First-principles data

According to r2SCAN+U, Mn$_{3}$Nb$_{6}$O$_{11}$ (manganese niobium oxide) (space group P-3m1, No. 164) has a ΔE$_{f}$ of -2.46 eV per atom.